Computed values

AlGaPAs (P-4m2), 4 + 4 superlattice | GLLB-SC | mean electron mass: 0.34 m_e
FeSeS (P2/m, monoclinic), superlattice with 1/1 periodicity | DFT (PBEsol) (remark: doubtful) | mean electron mass: 1.81 m_e
CdZnS2 (P3m1, trigonal) | DFT (PBEsol) | mean electron mass: 0.14 m_e
MgZnCd2Se4 (Pm, monoclinic), superlattice with 1/1 periodicity | DFT (PBE) | mean electron mass: 0.10 m_e
InGa2P3 (P3m1, trigonal) | DFT (PBEsol) | mean electron mass: 0.09 m_e
HfZrSnSiO8 (I-4m2), 1 + 1 superlattice | DFT (r2SCAN) | mean electron mass: 0.69 m_e
Cd4S2TeSe (Pm, monoclinic), superlattice with 1/1 periodicity | mBJ | mean electron mass: 0.21 m_e
rhombohedral LaAlO3 | BLYP | mean electron mass: 1.24 m_e
Zn2Cd2S2TeSe (Fmm2, orthorhombic), superlattice with 1/1 periodicity | DFT (PBE) | mean electron mass: 0.09 m_e
Sc2GaN3 (Immm, orthorhombic) | DFT (PBE) | mean electron mass: 0.39 m_e
LaYSc2O6 (P-3m1, trigonal), superlattice with 1/1 periodicity | DFT-LDA | mean electron mass: 0.96 m_e
AlGaN2 (P-4m2), 3 + 3 superlattice | DFT (PBEsol) | mean electron mass: 0.24 m_e
rock-salt CaTe (Fm-3m) | DFT-LDA | mean electron mass: 0.34 m_e
Li2SrTaNbO7 (P4/mmm, tetragonal), superlattice with 2/2 periodicity | AM05 | mean electron mass: 0.39 m_e
CsRbCu2S4 (Amm2, orthorhombic), superlattice with 1/1 periodicity | DFT (PBEsol) | mean electron mass: 0.91 m_e
CsSnClBr2 (P4/mmm) | DFT (r2SCAN) | mean electron mass: 0.13 m_e
cubic HfO2 (Fm-3m) | mBJ (remark: doubtful) | mean electron mass: 1.02 m_e
MgCdZn2O4 (P-4m2, tetragonal), superlattice with 1/1 periodicity | DFT-LDA | mean electron mass: 0.17 m_e
defect chalcopyrite CdAl2S4 (I-4) | DFT (PBEsol) | mean electron mass: 0.25 m_e
CdZnSe2 (P-4m2, tetragonal) | DFT (PBEsol) | mean electron mass: 0.08 m_e
tetragonal BaO2 | DFT (r2SCAN) | mean electron mass: 0.57 m_e
YNbO4 (P2/c) | DFT (PBE) | mean electron mass: 1.81 m_e
InAlSb2 (R3m, rhombohedral) | DFT (PBEsol) | mean electron mass: 0.03 m_e
BaSrZr2O6 (Pmma), 2 + 2 superlattice | LAK | mean electron mass: 0.54 m_e